Computed values

Bi3Li3Te2O12 (Ia-3d, No. 230) by r²SCAN → self-trapping energy EST for electrons 1.24 eV, electron polaron level below the CBM 2.81 eV, self-trapping energy EST of an electron polaron on a metal or metalloid atom 1.24 eV